Calculated properties

formula & symmetry & system & method & WF [eV] \\
\hline
hexagonal Zr6CoAs2 & P-62m & (0001) surface, Zr3As2 termination above Zr3Co & DFT-r2SCAN & 3.49 \\